Task: estimate the phonons alone in r2SCAN, at 300 K result for AlB2-type TiB2 (P6/mmm).
Answer: r2SCAN electron mean free path at 300 K, including any spin-orbit correction 37.8 nm and intrinsic (phonon-limited) resistivity ρ<sub>e</sub>-ph at T = 300 K (r²SCAN plus SOC correction, if any) 6.69 uOhm cm

Task: estimate the HSE06 result for Ag2In2TeS3 (C2).
Answer: computed band gap E<sub>g</sub> 1.30 eV

Q: What does HSE06 give for IrSb6O12 (R-3)?
A: The computed E<sub>g</sub>^dir is 1.41 eV and the computed E<sub>g</sub> (with SOC) is 1.26 eV.

Task: estimate the r2SCAN with the gap of HSE06, with independent particles result for strontium oxyorthosilicate (Sr<sub>3</sub>SiO<sub>5</sub>) (P4/ncc, no. 130).
Answer: largest principal refractive index in the long-wavelength limit 1.76 and effective single-oscillator energy 11.6 eV

Task: estimate the r2SCAN+rVV10 result for Zr<sub>2</sub>Se<sub>3</sub> (C2/m, no. 12).
Answer: atomic volume 22.9 A^3/atom

Q: What does rev-vdW-DF2 give for Y<sub>2</sub>CSe (R-3m, no. 166)?
A: The atomic volume is 19.9 A^3/atom.

Q: What does Meep, on r2SCAN+U with the gap of HSE06 give for YMoO<sub>3</sub> (Pnma, no. 62)?
A: The wire-grid extinction ratio (ER) at λ = 365 nm is 3.3 dB and the WGP transmittance at 365 nm is 90 %.

Q: What does r2SCAN give for Sr<sub>3</sub>W<sub>2</sub>O<sub>9</sub> (R-3c, no. 167)?
A: The formation energy per atom is -2.87 eV per atom.